First-principles data

We ran WC on NbP in Fm-3m, no. 225 (remark: doubtful: it includes the strain energy of another functional's geometry) and found that its energy per atom referenced to the I41md structure is 405.9 meV per atom.